Simulation summary

Task: estimate the MACE-MPA-0 (machine-learned potential) result for La5ScO9 [R3].
Answer: volume 16.2 Å³/atom